Computed values

- Sc6IrO12 (#148): Boltzmann equation in r2SCAN off-diagonal fraction κOD/κL at room temperature (BTE, r2SCAN) 11.63 %, mean relative phonon linewidth at room temperature (BTE, r2SCAN) 2.25 %
- SrY2O4 (Pnma): Boltzmann equation in r2SCAN off-diagonal fraction κOD/κL at room temperature (BTE, r2SCAN) 10.63 %, κL,max/κL,min at room temperature (r2SCAN, BTE) 2.45, minimum over directions of the r2SCAN lattice thermal conductivity (LTC) at room temperature 2.93 W m-1 K-1, mean relative phonon linewidth at room temperature (BTE, r2SCAN) 2.39 %, average κL at room temperature (BTE, r2SCAN) 4.41 W m-1 K-1 [experimental value: thermal conductivity 7.6 W/(m K) (polycrystal, 300 K, 98.8% dense, laser flash)]
- AgGa2AsSe2 (I-4m2): Boltzmann equation in r2SCAN+rVV10 off-diagonal fraction κOD/κL at room temperature (BTE, r2SCAN) 6.48 %, κL,max/κL,min at room temperature (r2SCAN, BTE) 3.14, minimum over directions of the lattice thermal conductivity κl at room temperature from r2SCAN Boltzmann transport 0.71 W m-1 K-1, mean relative phonon linewidth at room temperature (BTE, r2SCAN) 3.92 %, average κL at room temperature (BTE, r2SCAN) 1.73 W m-1 K-1, orientationally averaged lattice contribution to the thermal conductivity for a crystallite size of 20 nm at room temperature (vdW-corrected r2SCAN) 1.09 W m-1 K-1
- SrY2Se4 (#62): Boltzmann equation in r2SCAN+rVV10 off-diagonal fraction κOD/κL at room temperature (BTE, r2SCAN) 12.13 %, ratio of the largest to the smallest principal lattice thermal conductivity at room temperature in r2SCAN with van der Waals interactions 2.71, lowest directional κL at room temperature (r2SCAN+vdW) 1.24 W m-1 K-1, mean relative phonon linewidth at room temperature (dispersion-corrected r2SCAN) 1.5 %, average κL at room temperature (BTE, r2SCAN) 2.11 W m-1 K-1
- Al4GeO8 (#12): Boltzmann equation in r2SCAN off-diagonal fraction κOD/κL at room temperature (BTE, r2SCAN) 1.81 %, κL,max/κL,min at room temperature (r2SCAN, BTE) 2.54, minimum over directions of the lattice thermal conductivity κl at room temperature from r2SCAN Boltzmann transport 16.27 W m-1 K-1, mean relative phonon linewidth at room temperature (BTE, r2SCAN) 0.83 %, Tr(κL)/3 (r2SCAN, T = 300 K) 26.95 W m-1 K-1
- SrTi2Nb2O6 (#123): Boltzmann equation in r2SCAN off-diagonal fraction κOD/κL at room temperature (BTE, r2SCAN) 5.97 %, r2SCAN average phonon linewidth-to-frequency ratio at room temperature 2.6 %
- bismuth niobate (BiNbO4) (#2): Boltzmann equation in r2SCAN off-diagonal fraction κOD/κL at room temperature (BTE, r2SCAN) 32.81 %, κL,max/κL,min at room temperature (r2SCAN, BTE) 1.22, minimum over directions of the r2SCAN lattice thermal conductivity (LTC) at room temperature 1.69 W m-1 K-1, mean relative phonon linewidth at room temperature (BTE, r2SCAN) 4.24 %, average κL at room temperature (BTE, r2SCAN) 1.87 W m-1 K-1
- MgCdZn2Se4 (#121): Boltzmann equation in r2SCAN off-diagonal fraction κOD/κL at room temperature (BTE, r2SCAN) 1.78 %, κL,max/κL,min at room temperature (r2SCAN, BTE) 1.09, minimum over directions of the lattice thermal conductivity κl at room temperature from r2SCAN Boltzmann transport 6.98 W m-1 K-1, mean relative phonon linewidth at room temperature (BTE, r2SCAN) 1.02 %, Tr(κL)/3 (r2SCAN, T = 300 K) 7.4 W m-1 K-1
- CdZnSn2As4 (#82): Boltzmann equation in r2SCAN+rVV10 off-diagonal fraction κOD/κL at room temperature (BTE, r2SCAN) 1.00 %, ratio of the largest to the smallest principal lattice thermal conductivity at room temperature in r2SCAN with van der Waals interactions 1, lowest directional κL at room temperature (r2SCAN+vdW) 10.16 W m-1 K-1, mean relative phonon linewidth at room temperature (dispersion-corrected r2SCAN) 1.3 %, average κL at room temperature (BTE, r2SCAN) 10.16 W m-1 K-1
- Sr3MoO6 (R-3): Boltzmann equation in r2SCAN off-diagonal fraction κOD/κL at room temperature (BTE, r2SCAN) 7.14 %, κL,max/κL,min at room temperature (r2SCAN, BTE) 1.23, minimum over directions of the lattice thermal conductivity κl at room temperature from r2SCAN Boltzmann transport 4.60 W m-1 K-1, r2SCAN average phonon linewidth-to-frequency ratio at room temperature 2.5 %, Tr(κL)/3 (r2SCAN, T = 300 K) 5.29 W m-1 K-1
- ZnRuO4 (#13): Boltzmann equation in r2SCAN off-diagonal fraction κOD/κL at room temperature (BTE, r2SCAN) 7.03 %, r2SCAN average phonon linewidth-to-frequency ratio at room temperature 2.5 %
- double perovskite La2MgGeO6: Boltzmann equation in r2SCAN+rVV10 off-diagonal fraction κOD/κL at room temperature (BTE, r2SCAN) 11.17 %, κL,max/κL,min at room temperature (r2SCAN, BTE) 1.35, minimum over directions of the lattice thermal conductivity κl at room temperature from r2SCAN Boltzmann transport 3.04 W m-1 K-1, mean relative phonon linewidth at room temperature (BTE, r2SCAN) 2.67 %, average κL at room temperature (BTE, r2SCAN) 3.39 W m-1 K-1
- BaTe2O6 (#63): Boltzmann equation in r2SCAN off-diagonal fraction κOD/κL at room temperature (BTE, r2SCAN) 19.00 %, lattice thermal conductivity anisotropy κ_max/κ_min at room temperature (r2SCAN) 3.63, minimum over directions of the r2SCAN lattice thermal conductivity (LTC) at room temperature 0.71 W m-1 K-1, r2SCAN average phonon linewidth-to-frequency ratio at room temperature 3.6 %, average κL at room temperature (BTE, r2SCAN) 1.81 W m-1 K-1
- cadmium cyanamide (CdCN2) (#166): Boltzmann equation in r2SCAN off-diagonal fraction κOD/κL at room temperature (BTE, r2SCAN) 8.13 %, κL,max/κL,min at room temperature (r2SCAN, BTE) 1.66, minimum over directions of the lattice thermal conductivity κl at room temperature from r2SCAN Boltzmann transport 5.22 W m-1 K-1, mean relative phonon linewidth at room temperature (BTE, r2SCAN) 4.52 %, Tr(κL)/3 (r2SCAN, T = 300 K) 6.37 W m-1 K-1
- Bi4Te (#164): Boltzmann equation in r2SCAN+rVV10 off-diagonal fraction κOD/κL at room temperature (BTE, r2SCAN) 8.98 %, mean relative phonon linewidth at room temperature (dispersion-corrected r2SCAN) 1.4 %
- strontium azide (Sr(N3)2) (#70): Boltzmann equation in r2SCAN off-diagonal fraction κOD/κL at room temperature (BTE, r2SCAN) 27.00 %, κL,max/κL,min at room temperature (r2SCAN, BTE) 1.46, minimum over directions of the r2SCAN lattice thermal conductivity (LTC) at room temperature 1.21 W m-1 K-1, mean relative phonon linewidth at room temperature (BTE, r2SCAN) 7.70 %, average κL at room temperature (BTE, r2SCAN) 1.51 W m-1 K-1